Simulation summary

At the r2SCAN level, a Lu-for-Mn substitution in Heusler Co<sub>2</sub>MnGa (1 in 8) shows a density of states within about 0.4 eV of the Fermi level of 0.812 states/eV per atom, a spin polarisation near the Fermi level of 5.45 %, a net spin moment of the cell of 31.17 μB and a largest spin moment on one atom of 3.063 μB.